With DFT-PBEsol, we obtain for MgO2Pb (space group No. 38) ((010) biaxial strain, ε∥ = -1.5%, ε⊥ = 0) an electron effective mass of 0.40 m_e. With GLLB-SC, we obtain for Cl4Hf (space group No. 13) (+1% [001] uniaxial strain, lateral dimensions fixed) an electron effective mass of 2.63 m_e.